Simulation summary

Formula	Symmetry	Method	Mean bond length between the Zn site and its 12 nearest neighbours [Å]
PtPd2Zn6	C2/m	PBEsol	2.701
monoclinic Zn₆Pd₂Cr	C2/m, No. 12	PBEsol	2.705
monoclinic ZnAu₅Ag₄	P2/m, No. 10	r²SCAN	2.832